Calculated properties

Sn2SiGe2 (R3m), at 8 GPa by DFT (r2SCAN) => density of states within about 0.2 eV of the Fermi level 0.103 states/eV per atom
Cr2Mo6ZrHf3 (R3m) by DFT (PBEsol) => volume 16.8 Å³ per atom
Pd2Na (Fd-3m) by optB88-vdW => volume 18.3 Å³ per atom
PtBr3I (C2/m) by PET-OMAD-S+D3(BJ) (machine-learned potential) => formation energy -0.53 eV per atom
VTaMg4As6 (Cm) by DFT (r2SCAN) => hole mass (harmonic mean over directions) 0.591 m_e
InGaAl2N4 (P-42m), at 10 GPa by r2SCAN+D3(BJ) => calculated band gap 2.72 eV
SnCaBa2Se2S2 (P2/m) by DFT (PBEsol) => calculated band gap 1.31 eV
ScNbO4 (scandium niobate) (Cmc2_1), +1.6% biaxial strain parallel to (001) by hybrid DFT (HSE06) (remark: doubtful: two programs disagree under PBEsol) => shortest distance from O to its first shell of neighbours 1.781 Å
HfBi2PbO6 (R3) by DFT (r2SCAN) => lowest optical phonon at the zone centre (negative if imaginary) 68.31 cm⁻¹, mean electronic relative permittivity 5.896, long-wavelength refractive index (mean over directions) 2.428, birefringence (extraordinary less ordinary index) -0.088
TiHf2SiO8 (I-4m2), at 3 GPa by DD-r2SCANH => calculated smallest direct gap 6.603 eV
ZnPb4Se2Te3 (R3m), in the Pb4CdSe2Te3 lattice by DFT (PBEsol) (remark: without LO-TO splitting) => highest zone-center phonon 136 cm⁻¹
NbTlBa2O6 (Fm-3m) by DFT (r2SCAN) => formation energy -2.65 eV per atom
Sn3GeS2Se6 (P3m1) by r2SCAN+D3(BJ) => formation energy -0.39 eV per atom
TlInBr2Cl (P1) by DFT (PBEsol) => shear modulus (Hill average) 4.33 GPa, Young's modulus (Hill average) 12.00 GPa, highest zone-centre vibration of the computed cell 213.6 cm⁻¹, energy of mixing from TlInCl3 and TlInBr3 in the R3 structure 1.419 meV/atom, Poisson's ratio (Hill average) 0.385, longitudinal speed of sound in a polycrystal 2.140 km/s
LiBSnO4 (I-4) by optPBE-vdW => elastic constant C33 104.3 GPa, elastic constant C44 49.43 GPa, Poisson's ratio (Hill average) 0.284, longitudinal speed of sound in a polycrystal 5.729 km/s, transverse speed of sound in a polycrystal 3.147 km/s, elastic Debye temperature 463.2 K
Ni4AlCa (F-43m), in the CaMgNi4 lattice by OFR2 => calculated band gap 0.00 eV
Mn3N (P6_322) by DFT (PBEsol) (remark: not the ground state) => density of states within about 0.2 eV of the Fermi level 1.262 states/eV per atom, spin polarisation near the Fermi level 17.67 %, largest spin moment on one atom 0.781 μB
Al3MoY2 (R-3m) by PBEsol+DMFT => largest lasting moment of a d shell in the paramagnet 0.281 μB, largest instantaneous moment of a d shell 1.838 μB, mass enhancement of the quasiparticles 1.099
NbMoY2Si2 (P-4m2) by hybrid DFT (HSE06) => spin polarisation near the Fermi level -30.86 %, largest spin moment on one atom 0.282 μB
SnPb5Te6 (C2/m) by DFT (r2SCAN) => hole mass (harmonic mean over directions) 0.115 m_e
MgCa2Se3 (P-3m1) by DFT (r2SCAN) => electron effective mass 0.43 electron masses
CuNi (Pmma), in the PtCu lattice by DFT (PBEsol) => calculated band gap 0.00 eV
ZnGeN2 (zinc germanium nitride) (I-42d) by N12 => electron effective mass 0.20 electron masses
Ag3AsO4 (silver orthoarsenate) (P-43n), +3% biaxial (001) strain at constant perpendicular cell length by PET-OMAD-S (machine-learned potential) (remark: without LO-TO splitting) => highest zone-center phonon 709 cm⁻¹
NaGeSb (P6_3mc) by r2SCAN+SOC => formation energy -0.25 eV per atom
Ga3PAs2 (Cmc2_1) by B3LYP => calculated smallest direct gap 2.099 eV
LaLuO3 (P-6m2) by PET-MAD-S 1.6 (machine-learned potential) => bulk modulus 101 GPa
Hg2SeTe (R3m) by Stillinger-Weber (force field) => volume 30.8 Å³ per atom
HgMgO2 (R-3m), under uniaxial strain of +2% in the [1-100] direction by DFT (PBEsol) => volume 13.5 Å³ per atom
Zn3PbTe4 (P-43m) by MACE-MPA-0 (machine-learned potential) => elastic constant C11 35.11 GPa, elastic constant C12 25.90 GPa, elastic constant C44 -31.95 GPa
CdP2 (cadmium diphosphide) (P-3m1) by rVV10 => density of states within about 0.2 eV of the Fermi level 0.156 states/eV per atom, mean Fermi velocity 6.271 10⁵ m/s
Mo6AgNi (Pm-3) by MS1 (remark: doubtful) => density of states within about 0.2 eV of the Fermi level 0.886 states/eV per atom